First-principles data

NaPd2Sb (Fm-3m); anisotropic Eliashberg theory in PBEsol; anisotropic Eliashberg T_c: 1.9 K
Zr2SiAs3 (P-4m2, No. 115); r2SCAN+rVV10; average volume per atom: 18.4 Å³ per atom
MgAs2O6 (P-31m, No. 162); r2SCAN; computed direct band gap: 4.19 eV
SrBaSbO4 (P1, No. 1); HSE06; computed direct band gap: 3.05 eV
Li2PdGe (F-43m), wavelength: 633, thickness: 10; PBEsol, for the best-conducting or the mean polarisation; E_pl of the lowest plasmon mode (best-conducting or average polarization): 2.78 eV
Hg5O3 (C2, No. 5), temperature: 600, doping: 20; r2SCAN; conductivity effective mass at an electron concentration of 10²⁰ cm⁻³ and 600 K: 0.54 mₑ; N_v*K* for electrons (n = 10²⁰ cm⁻³, T = 600 K): 1.2; doping-optimised n-type power factor along the most favourable axis at 600 K for a 10 fs scattering time: 15.0 μW/(cm K²); transport effective mass of holes for p = 10²⁰ cm⁻³ at 600 K: 1.93 mₑ; p-type Fermi surface complexity factor N_v*K* at 10²⁰ cm⁻³ and 600 K: 2.2; doping-optimized p-type power factor along the most favorable axis at 600 K for a 10 fs scattering time: 34.0 μW/(cm K²)
NiLi2Ge (F-43m, No. 216); r2SCAN; formation energy per atom: -0.35 eV/atom
TiHfB4 (P6/mmm, No. 191); r2SCAN; average volume per atom: 9.2 Å³ per atom
Zn2Li4Rb2Te7 (C2/m, No. 12); r2SCAN+rVV10; net spin moment: 0.00 μB per atom
Sn2P2S6 (R-3, No. 148); HSE06+D3; computed band gap: 2.02 eV
RhMg2Ca (Cmcm, No. 63); r2SCAN, from the optical spectrum; Drude plasma energy ħω_p: 4.34 eV
ZnZr2N (Cmcm, No. 63); isotropic Eliashberg theory in PBEsol; isotropic Eliashberg T_c: 3.9 K